Simulation summary

CH2C(CH2)N* → CH2C(CH)N* + H* on the Ni/Si-terminated NiSi(010) surface (lattice parameters b < a < c) by harmonic transition-state theory on RPBE//rev-vdW-DF2 (remark: the surface itself rearranges) => log₁₀ of the forward rate constant k_f (s⁻¹) at 200 °C 0.4, log₁₀ of the forward rate constant k_f (s⁻¹) at 300 °C 2.6, log₁₀ of the forward rate constant k_f (s⁻¹) at 400 °C 4.2, log10 of the site-normalized backward rate constant in s⁻¹ at unit coverages, 300 °C 7.4
hexagonal niobium disilicide in P6222, Fe impurity, rich limits from the elemental reference phases or the onset of spontaneous vacancy formation, neglecting secondary compound phases by optB86b-vdW on r2SCAN geometries (remark: the same calculation in r2SCAN missed its lab check; this route is in doubt) => equilibrium E_a for Nb-vacancy-assisted diffusion from the ground-state site, Nb-rich 9.16 eV, activation energy for Nb-vacancy-mediated diffusion at equilibrium under Si-rich conditions, referenced to the most stable site 6.45 eV
alpha-aluminium oxide, (Ca_Al + Ca_Al) complex, charge -1, spin 1/2, about C1 symmetry, nucleus: O with 2 Al at 1.85 to 1.92 Å and 2 Ca at 2.12 to 2.22 Å, with the most spin by PBEsol on HSE06 geometries => isotropic hyperfine parameter a for ¹⁷O -44.4 MHz, ¹⁷O anisotropic HFCC A_aniso (A∥ = A_iso + 2A_aniso) -65.8 MHz, C_Q(¹⁷O) -6.47 MHz, atomic spin population (Voronoi partitioning) 0.416 electrons
surface reaction SiHI2(ads) → SiI2(ads) + H(ads) on ScSi(010) with mixed Sc/Si termination (c < a < b) by harmonic transition-state theory on RPBE//rev-vdW-DF2 (remark: only an estimate, as no saddle converged; a reactant or product has no intact minimum; further bonds break past the saddle) => log₁₀ of the forward rate constant k_f (s⁻¹) at 200 °C 9.9, log₁₀ of the forward rate constant k_f (s⁻¹) at 300 °C 10.5, log₁₀ of the forward rate constant k_f (s⁻¹) at 400 °C 11.0
amorphous Ga-Zn-O with Ga:Zn = 1:5, Zn atom (bonded to 5 O; 3.25 Å from the defect) at interstitial H (charge -1; as H on metal; nearest metals Zn at 1.7 Å, Zn at 1.8 Å, Zn at 2.9 Å, Zn at 3.0 Å and Ga at 3.1 Å) by HSE06 on r2SCAN geometries (remark: such values missed their lab check; a learned potential made the glass; usually not the lowest form at this charge) => ⁶⁷Zn NQCC (C_Q) 20.8 MHz
ordered Hf0.5Zr0.5O2 in Pc, (F_O + Y_Zr) complex, polar orthorhombic phase, Hf and Zr in alternate (001) planes, charge +1, spin 1/2, on the O site with 1 Hf and 2 Zr at a mean 2.11 Å, about C1 symmetry, nucleus: O with 2 Hf at 2.12 to 2.17 Å, 1 Y at 2.37 Å and 1 O at 2.39 Å, with the most spin by PBEsol on HSE06 geometries (remark: a lower, rearranged state exists) => isotropic hyperfine parameter a for ¹⁷O -25.1 MHz, ¹⁷O anisotropic HFCC A_aniso (A∥ = A_iso + 2A_aniso) -71.4 MHz, C_Q(¹⁷O) -7.07 MHz, atomic spin population (Voronoi partitioning) 0.472 electrons
wurtzite-type AlN(0001) layer contacted on both sides by grounded TaC(110) electrodes, t_FE = 8 cation layers, TaC (rock salt) strained to the FE, abrupt interfaces, single domain by HSE06 band edges on the r2SCAN+rVV10 line-up (remark: this method missed its lab check; an electrode reconstructed) => electron barrier Φ_e at the interface with negative bound polarization charge 2.77 eV, Φ_n (P pointing toward the interface) 2.68 eV, depth of the valence-band maximum below the electrode Fermi level (P away from the interface) 2.89 eV, hole SBH at the interface on the head side of the polarization vector 2.99 eV
monoclinic hafnium dioxide, (Si_Hf + Ta_Hf) complex, C1 geometry, q = 0 by PBEsol at r2SCAN's lattice => average Si–O bond length over 3 bonds to the defect Si 1.701 Å